DFT results

1. MnPb2 in I4/mcm, +3% shear deformation between [110] and [001]: optB86b-vdW calculated band-gap energy 0.00 eV
2. TaNb2Cr2Mo in Cmmm, -1.2% biaxial strain in the (010) plane: DFT-HSE06 calculated band-gap energy 0.00 eV